First-principles data

| Compound | System | Functional | Remark | q for E<sub>VBM</sub> ≤ E<sub>F</sub> ≤ E<sub>CBM</sub> in a-Si<sub>3</sub>N<sub>4</sub> [e] |
|---|---|---|---|---|
| O vacancy with added S near the interface of SiO2 on Si3N4 | d<sub>int</sub> = 0.2 Å (in a-Si<sub>3</sub>N<sub>4</sub>, from interface #1) | r2SCAN | one site in one model; shallow levels aren't counted | 0.00 |